CH2 adsorbed on Si-terminated ZrSi2(021) (axes c < a < b) by optB88-vdW//rev-vdW-DF2 (remark: the same calculation in rev-vdW-DF2 missed its lab check) => ΔE<sub>form</sub> (ref. CH<sub>4</sub>(g) and H<sub>2</sub>(g)) 0.49 eV
SiH2 adsorbed on Si-terminated NbSi2(10-12) by r²SCAN+rVV10//rev-vdW-DF2 (remark: the same calculation in rev-vdW-DF2 missed its lab check) => ΔE<sub>form</sub> (ref. SiH<sub>4</sub>(g) and H<sub>2</sub>(g)) -0.86 eV
CH<sub>2</sub>C(C)C(C)CH<sub>2</sub>O/Ru(0001) by r²SCAN+rVV10//rev-vdW-DF2 (remark: the same calculation in rev-vdW-DF2 missed its lab check) => formation energy referenced to gas-phase CH<sub>4</sub>, H<sub>2</sub>O and H<sub>2</sub> 6.50 eV
interstitial O in amorphous InGaZnO4, at a site where it rests at charge 0 as a peroxide ion, with O bonded to Ga at 1.88 Å, Zn at 1.98 Å, and O bonded to Zn at 2.02 Å, In at 2.45 Å, Fermi level at the conduction band minimum, against ½O2 by DD-PBE0 (remark: a learned potential made the glass; not checked against measurements, and a related check on crystals missed; a single hole may be bound too weakly; one site in one model; includes a lasting rearrangement of the glass) => E<sub>form</sub>, charge state -1 -0.37 eV
substitutional N on the O site in amorphous In-Ga-O (In:Ga = 3:1), E<sub>F</sub> at CBM, vs. ½N<sub>2</sub> and ½O<sub>2</sub>, original O-site coordination: 1 Ga (1.82 Å) + 2 In (2.23, 2.24 Å) by r2SCAN (remark: a learned potential made the glass; not checked against measurements, and a related check on crystals missed; a single hole may be bound too weakly; one site in one model) => E<sub>form</sub>, charge state 0 4.42 eV
cyclo-CCHCHCHCHCH/TiN(100) (N/Ti termination) by r²SCAN+rVV10//rev-vdW-DF2 (remark: the same calculation in rev-vdW-DF2 missed its lab check) => ΔE<sub>form</sub> (ref. CH<sub>4</sub>(g) and H<sub>2</sub>(g)) 7.33 eV
O vacancy holding two H in amorphous In-Ga-Zn oxide (In:Ga:Zn = 5:1:6), average over sites, Fermi energy at the conduction band bottom, with respect to ½O<sub>2</sub> and ½H<sub>2</sub> by HSE06 (relaxed in HSE06) (remark: a learned potential made the glass; not checked against measurements; some of its traps are shallow in r2SCAN, and may ionise in a larger cell) => E<sub>form</sub>, charge state 0 3.36 eV
Hf(HBr)NBr on the Hf/N-terminated (100) surface of HfN by optB88-vdW//rev-vdW-DF2 (remark: the same calculation in rev-vdW-DF2 missed its lab check; the program warned about an electronic state) => E<sub>f</sub> (vs. Hf(s), HBr(g), NH<sub>3</sub>(g), H<sub>2</sub>(g)) -3.42 eV
Mo(PF<sub>2</sub>)(PF<sub>3</sub>)<sub>2</sub>/Mo(110) by RPBE//rev-vdW-DF2 (remark: the same calculation in rev-vdW-DF2 missed its lab check) => E<sub>f</sub> (vs. Mo(s), HF(g), PH<sub>3</sub>(g), H<sub>2</sub>(g)) -4.31 eV
substitutional F on the O site in amorphous Ga-Zn-O (Ga:Zn = 1:1), O site, d(O–Ga) = 1.80, 1.83 Å and d(O–Zn) = 1.95 Å in the pristine structure, E<sub>F</sub> = E<sub>CBM</sub>, chemical potentials from ½F<sub>2</sub> and ½O<sub>2</sub> by HSE06 (relaxed in HSE06) (remark: a learned potential made the glass; not checked against measurements; one site in one model) => E<sub>form</sub>, charge state +1 -0.18 eV, E<sub>form</sub>, charge state -1 0.64 eV
amorphous indium gallium zinc oxide (In:Ga:Zn = 5:1:3 in atomic ratio) with interstitial hydrogen, site mean, E<sub>F</sub> set to the CBM, μ = ½E(H<sub>2</sub>) by DD-PBE0 (remark: a learned potential made the glass; not checked against measurements) => E<sub>form</sub>, charge state +1 -0.73 eV, defect formation energy for q = -1, with only the hydride counted at q = -1 1.08 eV
SiH3 adsorbed on Ni-terminated δ-Ni2Si(100) (axes b < a < c) precovered with 1.9 (EtCp) per nm², 1.57 nm² cell by RPBE//rev-vdW-DF2 (remark: the same calculation in rev-vdW-DF2 missed its lab check on clean surfaces) => ΔE<sub>form</sub> (ref. SiH<sub>4</sub>(g) and H<sub>2</sub>(g)) -0.19 eV